DFT results

Task: estimate the LAK with a full core hole on r²SCAN geometries result for an O atom (neighbours Ga at 1.84 Å (which has 4 O), In at 2.10 Å (6 O), In at 2.20 Å (5 O)) in amorphous InGaZnO4 (defect-free, quenched sample 5, 1 eV broadening, energy scale calibrated to ZnO's measured peak) (remark: such values missed their lab check; a learned potential made the glass).
Answer: onset of the O K-edge absorption (where the cross-section reaches 0.25 Mb) 531.93 eV, centroid of the O K-edge absorption (over 528 to 548 eV) 538.40 eV, peak energy of the O K-edge absorption (1st of 4 peaks) 533.7 eV, peak energy of the O K-edge absorption (2nd of 4 peaks) 535.8 eV, peak energy of the O K-edge absorption (3rd of 4 peaks) 537.9 eV and peak energy of the O K-edge absorption (4th of 4 peaks) 543.3 eV